When the (10-10) RhHfGe surface (space group P-62m, No. 189) (11.3 Å film) is calculated with r²SCAN, the density of states within about 0.2 eV of the Fermi level is 0.638 states/eV per atom.